First-principles data

- Nb5Mn (space group Cmmm): DFT (r2SCAN) lowest optical phonon at the zone centre (negative if imaginary) 129.9 cm⁻¹
- tetragonal magnesium gallium selenide (MgGa₂Se₄) (space group P4̄2m): DFT (LDA) volume 24.2 Å³ per atom
- tetragonal intermetallic Cr₂Pt₃ (space group I4/mmm), in the unit cell of V₂Pt₃: DFT-PBEsol mean distance to the nearest neighbour 2.619 Å, mean distance from the Cr site to its 12 nearest neighbours 2.668 Å
- BeTe (space group F-43m): DFT (r2SCAN) mean lattice thermal conductivity at 300 K 78.50 W/(m K), mean lattice thermal conductivity at 300 K with a single isotope of each element 157.8 W/(m K)
- monoclinic Al₅Sb₃As₂ (space group Cm), ε_biax = +0.75% in the (001) plane: DFT-PBEsol (remark: without LO-TO splitting) highest zone-center phonon 339 cm⁻¹
- VPd7 (space group Fm-3m): hybrid DFT (HSE06) (remark: without LO-TO splitting) highest zone-center phonon 226 cm⁻¹
- Hf4PtCu (space group P4/mmm): hybrid DFT (HSE06) volume 19.3 Å³ per atom
- monoclinic KSeBiS (space group Cm): hybrid DFT (HSE06) hole mass (harmonic mean over directions) 0.845 m_e, highest zone-centre vibration of the computed cell 349.2 cm⁻¹
- hexagonal yttrium nickel germanide YNiGe (space group P6₃/mmc): hybrid DFT (HSE06) density of states within about 0.2 eV of the Fermi level 0.624 states/eV per atom
- AgSeO4 (space group P-1), on the lattice of AgSO4: DFT (r2SCAN) (remark: without LO-TO splitting) highest zone-center phonon 869 cm⁻¹
- beta-tellurium(VI) oxide, under 6 GPa pressure: DFT (r2SCAN) bulk modulus 145 GPa
- monoclinic BaHfSb₂O₈ (space group C2/m): DFT (r2SCAN) density 5.560 g/cm³, mean distance to the nearest neighbour 1.956 Å, lattice constant b 5.943 Å, lattice constant c 7.986 Å, β of the conventional cell 93.42 °, mean distance from the Sb site to its 4 nearest neighbours 1.875 Å